We ran HSE06 on Au on Si's site next to In on Si's site in diamond cubic Si (Fd-3m) (charge -1, spin 1/2, about Cs symmetry, nucleus: Si with 4 Si at 2.32 to 2.36 Å, 4.7 Å from the atom with the most spin, mean of 2 alike) (remark: the isotropic part lacks core polarization) and found that its principal ²⁹Si hyperfine value (smallest in size) is -10.8 MHz, its principal ²⁹Si hyperfine value (middle in size) is -10.9 MHz and its principal ²⁹Si hyperfine value (largest in size) is -18.5 MHz.
We ran HSE06 on the boron–scandium complex (BSi–ScSi) in 4H-silicon carbide (4H polytype, charge -1, spin 1/2, on the hexagonal site of Si and the quasi-cubic site of Si, about Cs symmetry, nucleus: Si with 4 C at 1.87 to 1.89 Å, 4.53 Å from the atom with the most spin, mean of 2 alike) (remark: the isotropic part lacks core polarization) and found that its principal ²⁹Si hyperfine value (smallest in size) is -6.67 MHz, its principal ²⁹Si hyperfine value (middle in size) is -6.94 MHz and its principal ²⁹Si hyperfine value (largest in size) is -13.0 MHz.